{"compound": "TaNbC2", "space_group": "Imma", "method": "GGA-PBE", "electronic density of states near the Fermi level (within about 0.4 eV) [states/eV per atom]": 0.341, "energy relative to the ordered R-3m structure [meV per atom]": 0.685}